{"formula": "[Ce(CHO2)(H2O)7]2+ cation in aqueous media", "case": "dodecahedral, doublet, ligand bound by 1 carboxyl O; ligand, in any protonation state: formate", "xc": "ωB97M-V/SMD//B3LYP-D4 with no outer waters", "Ce–O(carboxy) WBI": 0.45, "Ce–O_w Wiberg bond index (min)": 0.28, "largest Ce–water Wiberg bond order": 0.34}